{"formula": "transgranular (lattice) diffusion of Sb in fcc Ir", "xc": "PBEsol", "remark": "the same calculation in r2SCAN missed its lab check", "total activation energy for diffusion [eV]": 4.09}
{"formula": "Rh diffusion in bulk hcp Ru", "xc": "r²SCAN", "remark": "this method missed its lab check", "total activation energy for diffusion [eV]": 5.16}
{"formula": "Be diffusion in the Rh bulk", "xc": "RPBE", "remark": "the same calculation in r2SCAN missed its lab check", "total activation energy for diffusion [eV]": 2.78}
{"formula": "Mg diffusion along the Σ17 (410)[001] symmetric tilt grain boundary in fcc Cu", "xc": "r²SCAN", "remark": "this method missed its lab check", "Q = E_f + E_m along [1-40] (E_f = 0 if no defect must form) [eV]": 2.23}